compound, system, theory, remark, result
underdense amorphous InGaZnO4 of density 5.24 g/cm³, "13 O atoms (those within 4 Å of the defect) at an O vacancy holding one H (charge +1; as H on metal; the missing O was bonded to 1 In, 2 Ga and 1 Zn; nearest metals Ga at 2.0 Å, Ga at 2.0 Å, Zn at 2.1 Å, In at 2.4 Å and Zn at 3.7 Å)", r2SCAN, "not checked against measurements; a learned potential made the glass; the structure isn't a minimum in HSE06; without the cell's charged background, about 0.2 eV higher per unit of positive charge", mean initial-state O 1s binding-energy shift (relative to the same atoms without the defect) 0.20 eV
"methylated amorphous SiO2 (a model of SiOCH), with 2.8 Si-CH3 and 1.4 OH per nm²", "reaction O-[C4H12NSi]* + MoCl5 → O-MoCl4* + [C4H12NSi]Cl at a full inhibitor layer of bis(dimethylamino)dimethylsilane (bound by SiMe2(NMe2)2 + H* → SiC4H12N* + C2H7N; 0.7 per nm²), 1.45 nm² cell, gas at 10 Pa", transition-state theory on HSE06-D3(BJ)//r2SCAN+rVV10, "not checked against measurements; its electronic state is in doubt; one patch of a glass that a learned potential made; the adsorbed precursor is ionized, so this holds only at about one per cell; the slab may have a lower form; with estimated vibrations", "log10 of the net rate per site in s⁻¹, ignoring competing reactions (250 °C) -20.8; log10 of the net rate per site in s⁻¹, ignoring competing reactions (400 °C) -16.4; log10 of the net rate per site in s⁻¹, ignoring competing reactions (550 °C) -13.5"